Calculated properties

Crystal; Space group; Theory; max. thickness-shear k² [%]; Maximum e31,f of a clamped film [C/m2]; Highest figure of merit for piezoelectric energy harvesting [GPa]
Mn₅O₁₅Sr₆; R32, no. 155; r2SCAN+U and HSE06; 0.4; 0.26; 0.52
IrPS; P2₁3, no. 198; DFT-r2SCAN; 0.0; 0.10; 0.08
silica (SiO₂); I4̄3m, no. 217; DFT-r2SCAN; 1.7; 0.10; 0.37
Cd₄SeTe₃; R3m, no. 160; r2SCAN+rVV10 and r2SCAN; 0.7; 0.13; 0.2
chalcopyrite beryllium silicon nitride; -; DFT-r2SCAN; 0.1; 0.11; 0.2
Mg4P6ON12; I-43m; DFT-r2SCAN; 0.6; 0.20; 0.61
O₅SiTiZn; Cc, no. 9; DFT-r2SCAN; 20.1; 1.30; 8.1
As₄Be₂GeSn; I4̄, no. 82; DFT-r2SCAN; 0.2; 0.12; 0.1